Calculated properties

| Crystal | Symmetry | Case | Theory | Result |
|---|---|---|---|---|
| Al5NP3As | Imm2 | - | rMS-RPBEl | E_form -0.6 eV per atom |
| ScHf3Al8 | P3m1 | substitutional Pb on the Al site (site 3 of 4), 1 in 24 | DFT-HSE06 | DOS within ~0.4 eV of EF 0.301 states/eV per atom |